Formula & Case & Method & Remark & E$_B$(O 1s) − ⟨E$_B$(O 1s, defect-free film)⟩ [eV] \\
\hline
amorphous InGaZnO$_4$ cooled from the melt at 3 K/ps & O atom (neighbours Ga at 1.86 Å (which has 4 O), Ga at 1.99 Å (5 O), In at 2.23 Å (5 O), In at 2.28 Å (5 O); 2.23 Å from the defect) at an O vacancy holding one H (charge -1; as H on metal; the missing O was bonded to 3 In; nearest metals In at 1.6 Å, In at 2.1 Å, In at 2.2 Å, Ga at 2.9 Å and Ga at 3.5 Å) & LAK ΔSCF on r2SCAN geometries & not checked against measurements; a learned potential made the glass; metals trap two of the electrons, and in HSE06 such forms are almost never as stable as charge +1; without the cell's charged background, about 0.2 eV higher per unit of positive charge & 0.33 \\